First-principles data

PBE+D3 gives rhombohedral In$_2$GaAlO$_6$ (R3, No. 146) a formation energy of -2.02 eV per atom.